First-principles data

Q: What does DFT-r2SCAN give for Sb substituting for Ti (next to 3 S and 3 Se) in Ti4S2Se3Te3 (P3m1) (25% Sb)?
A: The N(E) within ~0.4 eV of E$_F$ is 0.499 states/eV per atom.